## 2H-silicon carbide (P6_3mc, No. 186), Ga_{Si}, dopant: Ga, 5.56%
PBEsol results
computed largest energy gap near the Fermi level: 2.086 eV
computed energy separation between the highest filled and lowest empty states: 0.000 eV
measured: undoped SiC (2H, P63mc): band gap = 3.2 eV

## In2NP (Pmc21), (110) surface, 6.6 Å film
r2SCAN+D4 results
electron affinity: 4.21 eV

## ordered Si0.5Sn0.25Ge0.25 (P-4m2, No. 115)
LDA results
Hill-averaged shear modulus G_H: 47.40 GPa
polycrystalline Young's modulus (Hill): 116.6 GPa
ν_VRH: 0.230
polycrystalline longitudinal elastic wave velocity v_l: 5.593 km/s
polycrystalline shear wave velocity: 3.311 km/s
Debye temperature from elastic wave velocities: 379.8 K

## ordered Ta0.25Nb0.75Se2, free-standing 2D crystal
PBEsol results
work function: 5.55 eV

## GaMoAs(100) slab (I4mm, No. 107), film thickness 4.9 Å
PBEsol results
surface energy per unit area: 1.79 J/m2

## cobalt aluminide(10-10) slab (R-3m, No. 166), film thickness 4.7 Å
PBEsol results
work function: 4.20 eV

## MoTaS2Se2 (P-6m2, No. 187), W_{Mo}, 1-in-4 replacement
LDA results
remark: doubtful: it includes the strain energy of another functional's geometry
substitution energy E_sub: 0.23 eV

## D019 lanthanum trialuminide
PET-MAD-S 1.6 (machine-learned potential) results
atomic volume: 22.5 Å^3/atom